| Compound | Symmetry | Functional | Result |
|---|---|---|---|
| KLi₆BiO₆ | R3̄m, #166 | PBE+D4 | mean electron mass 0.49 m_e |
| SnSi₃O₈ | C2, #5 | HSE | calculated smallest direct gap 5.411 eV |